Simulation summary

SrYIrO₆ in P3̄1c / r²SCAN / electrons per atom (filled shells, Y 4d) 1.1 / band centre from the Fermi level (filled shells, Y 4d) -3.23 eV / electrons per atom (filled shells, Ir 5d) 5.8 / band centre from the Fermi level (filled shells, Ir 5d) -5.80 eV / electrons per atom (filled shells, O 2p) 4.9 / band centre from the Fermi level (filled shells, O 2p) -2.67 eV
Ni₅Sb in Cmmm / r²SCAN / magnetisation 0.25 T / spin polarisation at Fermi level -62 %
K₃La₂ErSe₆ in C2/m / r2SCAN+rVV10 shifted to the HSE06 gap / refractive index at 589 nm (perpendicular to the ab plane) 2.28 / refractive index at 589 nm (along b) 2.45 / refractive index at 589 nm (along a) 2.45
Ag₂HgICl₃ in Cm / r2SCAN+rVV10 / mean Bader charge (Ag) 0.56 e / mean Bader charge (Hg) 0.75 e / mean Bader charge (I) -0.15 e / mean Bader charge (Cl) -0.57 e
Ra(BF₄)Cl in Pmn2₁ / r²SCAN / volume 17.6 Å³ per atom
NiGeTe₄ in P2/m / r2SCAN+rVV10 / theoretical band gap 0.00 eV
Sc₂IrPt in P4/mmm / r²SCAN / shear modulus 43.7 GPa / Young's modulus 121 GPa / Poisson ratio 0.38 / density 11.6 g/cm³ / hydrostatic bulk modulus 165 GPa / universal anisotropy index 3.4
Eu₃In₂O₇ in Cmc2₁ / HSE / theoretical band gap 0.00 eV